{"compound": "H2O on EtCp-precovered Rh(211) (1.7 EtCp/nm²)", "system": "surface cell area 1.78 nm²", "method": "rev-vdW-DF2", "shortest bond from adsorbate O to surface Rh [Å]": 2.34, "longest O-H bond length within the adsorbate [Å]": 0.99}